r2SCAN gives Rb2GdTmO4 (space group P-3m1) a Tm–O nearest-neighbor distance of 2.29 Å, a Gd–O nearest-neighbor distance of 2.33 Å and a Rb–O nearest-neighbor distance of 2.90 Å.

r2SCAN predicts that monoclinic CdCrO4 (cadmium chromate) (space group C2/m) has an effective electron mass at 13° to the [10−1] direction of 2.6 m0, an electron effective mass along b of 3.5 m0 and an effective electron mass at 9° to the [101] direction of 8.0 m0.